DFT results

1. bare (110) surface of RuAl, ordered monolayer of the thiol C12H26S (R-SH → RS* + ½ H2, R = dodecyl), 5.32 molecules/nm², 2 per cell: r2SCAN+rVV10 on rev-vdW-DF2 geometries (remark: this kind of calculation missed its lab check; r2SCAN+rVV10's magnetism here may be an artefact; such changes were mostly too negative) work function shift ΔΦ on coating -1.45 eV